Simulation summary

compound & symmetry & theory & result \\
\hline
LaTiNbO$_6$ & C2 & DFT-r2SCAN & electrons per atom (filled shells, La 5d) 1.0; band centre from the valence band top (filled shells, La 5d) -2.54 eV; electrons per atom (filled shells, La 4f) 0.2; band centre from the valence band top (filled shells, La 4f) -1.56 eV; electrons per atom (filled shells, Ti 3d) 1.9; band centre from the valence band top (filled shells, Ti 3d) -2.81 eV \\
Ca2Ni15Cu2 & R-3m & DFT-r2SCAN & states at the Fermi level 0.97 per eV per atom \\